Simulation summary

AgInS$_2$(100) slab (Pmn2$_1$), 8.2 Å thick film
functional: PBEsol+D3(BJ)
electron affinity (EA): 4.63 eV

HfZrTiS6, Cl_S defect (next to 2 Hf and 1 Zr) in a sheet, 8.33% Cl doping
functional: DFT (PBEsol)
remark: doubtful
work function: 5.38 eV

ScZr$_2$N$_3$(10$\bar{1}$0) slab (P$\bar{3}$m1), 5.5 Å thick film
functional: r2SCAN+SOC
work function: 3.99 eV

SrNiAl$_2$(11$\bar{2}$0) slab (R$\bar{3}$m), 12.5 Å thick film
functional: r2SCAN meta-GGA
⟨d$_{NN}$⟩: 2.633 Å
distance between the top and bottom atomic planes of the slab: 11.18 Å
smallest interatomic separation: 2.331 Å

Zn$_6$SSe$_2$Te$_3$ (Pm), neutral Se vacancy (site 1 of 2), pure-element reservoirs, 24-atom supercell
functional: r2SCAN meta-GGA
remark: doubtful: it includes the strain energy of another functional's geometry
energy of formation: 3.66 eV

Sc$_4$Ru$_7$Ge$_6$ (Im$\bar{3}$m), substitutional Ir on the Ru site (6-fold site), site fraction 1/14
functional: r2SCAN+rVV10
ΔE$_{sub}$: -0.70 eV

CrAlSe$_3$ (Cmc2$_1$), neutral Cr interstitial, calculated in a cell of 30 atoms
functional: r2SCAN meta-GGA
computed largest energy gap near the Fermi level: 0.569 eV
computed highest occupied to lowest unoccupied eigenvalue gap: 0.000 eV

TiPt$_5$P (P4/mmm)
functional: DFT (PBEsol)
atomic volume: 15.0 Å3/atom

La$_3$Rh$_4$Ga$_2$ (C2/m)
functional: HSE06 hybrid DFT
remark: doubtful: it includes the strain energy of another functional's geometry
ΔE$_f$: -0.95 eV per atom

rock-salt NpTe(110) slab, 12.9 Å thick film
functional: DFT-LDA
largest local magnetic moment (spin contribution): 3.989 μB

ScGa$_2$AlO$_6$(001) slab (C2/c), 10.3 Å thick film
functional: DFT (PBEsol)
electron affinity (EA): 4.02 eV

HfZrTi$_2$Al$_3$ (Amm2)
functional: DFT (PBEsol)
near-Fermi-level density of states (DOS, window half-width ≈ 0.4 eV): 0.641 states/eV per atom
ΔH$_{mix}$ relative to Hf$_2$Ti$_2$Al$_3$ (P6/mmm) and Zr$_2$Ti$_2$Al$_3$ (P6/mmm): 0.452 meV/atom